{"formula": "MoSe2", "case": "sheet, -0.5% biaxial strain in its plane", "xc": "Stillinger-Weber (force field)", "energy relative to the unstrained structure [meV per atom]": 0.667, "mean normal membrane stress (tension positive) [N/m]": -0.687}
{"formula": "Hf1 O8 Si2 Ti1", "sg": "I-4m2", "case": "biaxial ε_∥ = +2.4%, (001) plane", "xc": "PET-OMat-S (machine-learned potential)", "energy relative to the unstrained structure [meV per atom]": 12.45, "average in-plane stress (σ_xx + σ_yy)/2 (tensile > 0) [GPa]": 7.398}
{"formula": "Cl4 Co1 Li2", "sg": "Cmmm", "case": "under uniaxial strain of +1.6% in the [100] direction", "xc": "PET-OMat-S (machine-learned potential)", "energy relative to the unstrained structure [meV per atom]": 0.461, "stress along the uniaxial loading direction (positive for tension) [GPa]": 0.519}
{"formula": "Mg1 O3 Zn2", "sg": "P3m1", "case": "biaxial ε_∥ = +3%, (10-10) plane", "xc": "PET-OMat-S+D3(BJ) (machine-learned potential)", "energy relative to the unstrained structure [meV per atom]": 12.22, "average in-plane stress (σ_xx + σ_yy)/2 (tensile > 0) [GPa]": 5.404}
{"formula": "rutile germanium dioxide", "case": "+2% uniaxial deformation along [100], cell otherwise fixed", "xc": "DFT (PBEsol)", "energy relative to the unstrained structure [meV per atom]": 2.940, "stress along the uniaxial loading direction (positive for tension) [GPa]": 5.549}
{"formula": "hafnium titanate", "sg": "P-42_1m", "case": "biaxial ε_∥ = -0.8%, (110) plane", "xc": "PET-OMat-S+D3(BJ) (machine-learned potential)", "energy relative to the unstrained structure [meV per atom]": 2.659, "average in-plane stress (σ_xx + σ_yy)/2 (tensile > 0) [GPa]": -4.739}
{"formula": "Al2 La1 O6 Y1", "sg": "R32", "case": "under uniaxial strain of -2.4% in the [0001] direction", "xc": "DFT (PBE)", "energy relative to the unstrained structure [meV per atom]": 6.774, "stress along the uniaxial loading direction (positive for tension) [GPa]": -8.353}
{"formula": "body-centered cubic tantalum", "case": "sheared by +1.12% between the [110] and [001] axes", "xc": "EAM (force field)", "energy relative to the unstrained structure [meV per atom]": 0.612, "shear stress τ [GPa]": 0.976}
{"formula": "cubic SrTiO3", "sg": "Pm-3m", "case": "-0.8% uniaxial strain along [110]", "xc": "r²SCAN+rVV10", "energy relative to the unstrained structure [meV per atom]": 0.804, "stress along the uniaxial loading direction (positive for tension) [GPa]": -2.487}
{"formula": "Cd5 Te6 Zn1", "sg": "P31m", "case": "biaxial ε_∥ = +2%, (0001) plane", "xc": "WC", "energy relative to the unstrained structure [meV per atom]": 6.158, "average in-plane stress (σ_xx + σ_yy)/2 (tensile > 0) [GPa]": 1.467}
{"formula": "Ge4 Si1 Sn3", "sg": "Amm2", "case": "+1.6% uniaxial deformation along [001], cell otherwise fixed", "xc": "GFN1-xTB (tight binding)", "energy relative to the unstrained structure [meV per atom]": 1.542, "stress along the uniaxial loading direction (positive for tension) [GPa]": 1.182}
{"formula": "Hf3 Nb1 O8", "sg": "P-4m2", "case": "biaxial ε_∥ = +2%, (001) plane", "xc": "DFT (PBEsol)", "remark": "doubtful: it includes the strain energy of another functional's geometry", "energy relative to the unstrained structure [meV per atom]": 35.82}
{"formula": "Cu2O", "sg": "Pn-3m", "case": "-3% uniaxial strain along [111]", "xc": "rigid-ion Morse (force field)", "energy relative to the unstrained structure [meV per atom]": 2.244, "stress along the uniaxial loading direction (positive for tension) [GPa]": -1.903}
{"formula": "Ba1 Mo1 S3", "sg": "P6_3/mmc", "case": "biaxial ε_∥ = -1.6%, (11-20) plane", "xc": "SevenNet-l3i5 (machine-learned potential)", "energy relative to the unstrained structure [meV per atom]": 3.309, "average in-plane stress (σ_xx + σ_yy)/2 (tensile > 0) [GPa]": -1.492}
{"formula": "In2Ga3N5", "sg": "R3m", "case": "+1.5% shear strain between [1-100] and [11-20]", "xc": "r2SCAN meta-GGA", "energy relative to the unstrained structure [meV per atom]": 0.842, "shear stress τ [GPa]": 1.348}
{"formula": "Al1 As1 Ga3 P3", "sg": "Cm", "case": "under uniaxial strain of -1.5% in the [010] direction", "xc": "MACE-MPA-0 (machine-learned potential)", "energy relative to the unstrained structure [meV per atom]": 1.750, "stress along the uniaxial loading direction (positive for tension) [GPa]": -1.739}
{"formula": "Mo1 P3 Ta1 W1", "sg": "Amm2", "case": "+2.4% uniaxial deformation along [100], cell otherwise fixed", "xc": "PET-MAD-S 1.6 (machine-learned potential)", "energy relative to the unstrained structure [meV per atom]": 11.59, "stress along the uniaxial loading direction (positive for tension) [GPa]": 10.39}
{"formula": "Pb3Se2Te", "sg": "C2/c", "case": "-2.4% biaxial strain in the (100) plane", "xc": "DFT (PBE)", "energy relative to the unstrained structure [meV per atom]": 7.512, "average in-plane stress (σ_xx + σ_yy)/2 (tensile > 0) [GPa]": -1.597}
{"formula": "CsGeI2Br", "sg": "Pmmm", "case": "+0.8% biaxial strain in the (001) plane", "xc": "SevenNet-0 (machine-learned potential)", "energy relative to the unstrained structure [meV per atom]": 0.554, "average in-plane stress (σ_xx + σ_yy)/2 (tensile > 0) [GPa]": 0.267}
{"formula": "theta-alumina", "case": "biaxial ε_∥ = +2%, (001) plane", "xc": "DFT (PBE)", "remark": "doubtful", "energy relative to the unstrained structure [meV per atom]": 9.037}
{"formula": "tin disulfide", "case": "atomically thin sheet, in-plane strain: +1.5%, biaxial", "xc": "PET-OMat-S+D3(BJ) (machine-learned potential)", "energy relative to the unstrained structure [meV per atom]": 4.714, "mean normal membrane stress (tension positive) [N/m]": 1.260}
{"formula": "wurtzite GaN", "sg": "P63mc", "case": "+1.5% biaxial strain in the (0001) plane, other dimensions held", "xc": "DFT (PBE)", "energy relative to the unstrained structure [meV per atom]": 6.412, "average in-plane stress (σ_xx + σ_yy)/2 (tensile > 0) [GPa]": 5.726}
{"formula": "Ru7 Ti3 W3", "sg": "R3m", "case": "biaxial ε_∥ = -2.4%, (0001) plane", "xc": "PET-OMat-S (machine-learned potential)", "energy relative to the unstrained structure [meV per atom]": 18.63, "average in-plane stress (σ_xx + σ_yy)/2 (tensile > 0) [GPa]": -8.825}
{"formula": "Ge2 Se1 Te1", "case": "atomically thin sheet, in-plane strain: +6%, biaxial", "xc": "rev-vdW-DF2", "energy relative to the unstrained structure [meV per atom]": 44.15, "mean normal membrane stress (tension positive) [N/m]": 4.523}